Calculations on V_{B}-Si_{B} in cubic boron nitride (BN) (space group No. 216) (charge state 0, Cs symmetry) with RPBE at r²SCAN's lattice yield a mean separation of the defect's silicon atom from 2 neighbouring nitrogen atoms of 1.668 angstrom.